According to r²SCAN+rVV10, orthorhombic antipolar HfO2 (space group No. 61, Pbca) containing lanthanum on 6.25% and tantalum on 6.25% of its cation sites (0% biaxial strain relative to the polar phase's (001) plane, lowest-energy orientation for this phase, one Hf28La2Ta2O64 SQS cell) (remark: not checked against measurements) has a pseudocubic lattice parameter, shortest axis of 5.033 Å, an intermediate axis length of the pseudocubic unit cell of 5.058 Å and a long-axis lattice parameter of the pseudocubic cell of 5.255 Å.